Simulation summary

Calculations on Ta2WIr (space group Fm-3m) with M06-SX yield a calculated band gap of 0.00 eV.
With B1WC, we obtain for GaAlMgO4 (space group Imma) a calculated band gap of 5.63 eV.
With HISS, we obtain for NiCo2FeB2 (space group Fmm2) a calculated band gap of 0.00 eV.
Calculations on Zn3Mg2STe4 (space group R3m) with HLE17 yield a calculated band gap of 1.50 eV.
Calculations on LuLiC2O6 (space group R-3) (+1.6% [0001] uniaxial strain) with CAM-B3LYP yield a calculated band gap of 9.91 eV.
With HSEsol, we obtain for TaBiSrBaO6 (space group Cm) a calculated band gap of 3.44 eV.
Calculations on Bi2Ag2Ba2Se5S (space group Pm) with hybrid DFT (HSE06) yield a calculated band gap of 1.46 eV.
With hybrid DFT (HSE06), we obtain for Pb2HfSnO6 (space group Imm2) (on the lattice of Pb2HfTiO6) a calculated band gap of 2.77 eV.
With r²SCAN0, we obtain for Rb4AuHCl2 (space group P2/m) a calculated band gap of 4.29 eV.
Calculations on RbAsS2 (space group Cc) (biaxially strained by +2% in the (010) plane) with DFT (PBEsol) yield a calculated band gap of 1.94 eV.
Calculations on CdSr2O3 (space group P-3m1) with hybrid DFT (HSE06) yield a calculated band gap of 3.57 eV.
Calculations on GaIn2ScN4 (space group C2/m) (biaxially strained by -1.5% in the (010) plane) with hybrid DFT (HSE06) yield a calculated band gap of 2.11 eV.
Calculations on Ga4Ca2Sr (space group Immm) (biaxially strained by +3.6% in the (001) plane) with hybrid DFT (HSE06) yield a calculated band gap of 0.00 eV.
Calculations on Be2Li3NaTe2S2 (space group Cm) with HISS yield a calculated band gap of 3.83 eV.
With DFT (r2SCAN), we obtain for Zn5STe4 (space group R3m) (under +2.25% shear between [11-20] and [0001]) a calculated band gap of 0.96 eV.
With r²SCAN+SOC, we obtain for mercury(II) cyanamide (HgCN2) (space group P2_1/c) a calculated band gap of 2.23 eV.
Calculations on GeSb2STe3 (space group R3m) with HISS+SOC (remark: doubtful: the gap is so narrow that the bands may be crossed or inverted) yield a calculated band gap of 0.09 eV.
With DD-PBE0, we obtain for AgYSr2Se4 (space group P2/m) (at 4 GPa) a calculated band gap of 1.53 eV.
Calculations on PbZnP2 (space group P-4m2) with LC-ωPBE (remark: doubtful) yield a calculated band gap of 4.40 eV.
With DFT (PBEsol), we obtain for CuPt2As (space group Fm-3m) a calculated band gap of 0.00 eV.
Calculations on Hg3ZnS3Se (space group P3m1) (on the lattice of Cd3ZnS3Se) with DFT (r2SCAN) yield a calculated band gap of 0.00 eV.
Calculations on Ca3SeO6 (space group R-3) with hybrid DFT (HSE06) yield a calculated band gap of 4.90 eV.
Calculations on AlCoRuTa (space group P4mm) with hybrid DFT (HSE06) yield a calculated band gap of 0.00 eV.
With hybrid DFT (HSE06), we obtain for Bi3AuFe (space group P2_1/m) a calculated band gap of 0.00 eV.
With hybrid DFT (HSE06), we obtain for MgAu2O4 (space group I41/a) a calculated band gap of 2.95 eV.
Calculations on ZnRbP (space group P6_3/mmc) with DFT (PBEsol) yield a calculated band gap of 0.72 eV.
Calculations on Hf3S4Se2 (space group Cm) with hybrid DFT (HSE06) yield a calculated band gap of 1.55 eV.
With hybrid DFT (HSE06), we obtain for PtPd2 (space group P-3m1) a calculated band gap of 0.00 eV.
With DFT-LDA, we obtain for CuRu4MoNb2 (space group P4/mmm) a calculated band gap of 0.00 eV.
Calculations on NiZnLa2O6 (space group R-3) (using the La2ZnPtO6 cell parameters) with DD-r²SCANH yield a calculated band gap of 2.20 eV.
With DFT (PBEsol), we obtain for SnSi2 (space group Imma) a calculated band gap of 0.00 eV.
Calculations on Na2InGaTe4 (space group I-42m) with TPSSh yield a calculated band gap of 1.15 eV.